HSE06 run on Cs26B2P6Te7 (P-3) finished: calculated Eg^dir = 0.99 eV
r²SCAN+U run on BaNi2O3 (I4_1/amd) finished: calculated Eg^dir = 1.68 eV